Simulation summary

Task: estimate the HSE06 result for Th3AsN3 (space group R3m).
Answer: theoretical band gap 1.57 eV

Q: What does r2SCAN give for tetragonal NaFe47Ge16 (space group I4/mmm, no. 139)?
A: The theoretical band gap is 0.00 eV.